Computed values

Compound & Theory & Theoretical E$_g$ [eV] \\
\hline
MoSi2-type OsAl$_2$ & PBE+SOC & 0.30 \\